Simulation summary

At the PBEsol level, Li<sub>2</sub>InGaSe<sub>4</sub> (I-42m) shows a Hill-averaged shear modulus G<sub>H</sub> of 15.42 GPa, a VRH Young's modulus of 40.78 GPa, an elastic stiffness c11 of 55.28 GPa, an elastic stiffness c12 of 39.67 GPa and an elastic stiffness c13 of 28.13 GPa.
At the MACE-MPA-0 (machine-learned potential) level, CaYSeS (R3m) shows a Hill-averaged shear modulus G<sub>H</sub> of 42.87 GPa, a VRH Young's modulus of 105.7 GPa, an elastic stiffness c11 of 121.2 GPa, an elastic stiffness c12 of 31.80 GPa, an elastic stiffness c13 of 46.38 GPa and an elastic stiffness c33 of 101.6 GPa.